rev-vdW-DF2 run on single iridium adatom on the silicon (100)-(2×1) surface with one fluorine atom bonded to every dimer atom, including any reaction with the surface (remark: the same calculation in r2SCAN+rVV10 missed its lab check; an atom lies within the surface; it reacts with the surface, and a lower structure may well be missing) finished: adsorption energy relative to the isolated gas-phase atom (positive = exothermic) = 6.20 eV